At the SevenNet-0 (machine-learned potential) level, rhombohedral ordered In0.5Al0.5As0.75Sb0.25 (R3m) shows an arithmetic mean of the Voigt and Reuss shear moduli of 19.98 GPa, an isotropic Young's modulus in the Voigt–Reuss–Hill (VRH) scheme of 53.00 GPa, an elastic stiffness c11 of 76.99 GPa, an elastic stiffness c12 of 36.50 GPa, an elastic stiffness c13 of 35.81 GPa and an elastic stiffness c33 of 89.07 GPa.
According to r2SCAN, hexagonal ordered Hf1.5Ti0.5AlC (P-6m2) has an E_f of -0.8 eV/atom.
According to PBEsol, trigonal InBiS2 (P3m1) has a directionally averaged hole effective mass (harmonic mean) of 0.554 m0.
According to LDA, trigonal TiSSe (P3m1) has an E_f of -1.3 eV/atom.
According to PBE, monoclinic Co3Ni2Si10 (C2/m) (under uniaxial strain of +2% in the [010] direction, other dimensions fixed) has a mean NN distance of 2.321 angstrom, a shortest Si–X distance (X in the first shell) of 2.302 angstrom and a maximum distance from Si to its first-shell neighbors of 2.729 angstrom.
At the PBE level, cubic CaLaFe2O6 (Fm-3m) shows an elastic stiffness c44 of 91.06 GPa, a maximum spin magnetic moment on a single atom of 2.584 μ_B, a νH of 0.278, a longitudinal sound speed in the polycrystalline material of 6.993 km s⁻¹, a S-wave velocity of the polycrystalline material of 3.881 km s⁻¹ and an elastic Debye temperature θD of 576.1 K.
At the CHGNet 0.3.0+D3(BJ) (machine-learned potential) level, tetragonal hafnium dioxide ((110)-plane biaxial strain: +2%) shows a lowest zone-center optical phonon frequency (negative if imaginary) of -93.58 cm^-1.
According to SCAN, LaLuNi2O6 (Imm2) (no spin) has an average DOS within approximately ±0.2 eV of the Fermi level of 0.335 states/eV per atom.